reaction Ir(CH2CHCHCH2)Cp(g) + 18 HCOOH(g) → Ir(s) + 27 CO(g) + 29/2 H2(g) + 9 H2O(g) by ωB97M(2) with measured sublimation enthalpies (remark: the same calculation in ωB97M-V missed its lab check) → 298 K reaction enthalpy 15.57 eV
the reaction Ru(C6H6)(tmm)(g) + 4 NH3(g) → Ru(s) + C6H6(g) + 4 HCN(g) + 7 H2(g), tmm: trimethylenemethane by ωB97M-V with measured sublimation enthalpies (remark: this method missed its lab check) → 298 K reaction enthalpy 5.22 eV